Simulation summary

Formula; System; Theory; Remark; Result
Si-decorated (11-24)[1-100] symmetric tilt grain boundary in hcp Ru; interstitial, 3.1 solute atoms per nm²; r2SCAN meta-GGA; -; "shortest Si-Ru distance 2.30 Å; Bader charge of the Si solute 0.84 e; expansion normal to the boundary, relative to the clean one 0.27 Å"
silicon on the Al sublattice at the Σ3 (112)[1-10] symmetric tilt grain boundary in RuAl with the CsCl structure; 4.59 solute atoms per nm²; r2SCAN meta-GGA; the solute's site lies off the boundary plane; "shortest Si-Ru distance 2.47 Å; shortest Si-Al distance 2.94 Å; Bader charge of the Si solute 0.55 e; expansion normal to the boundary, relative to the clean one -0.07 Å"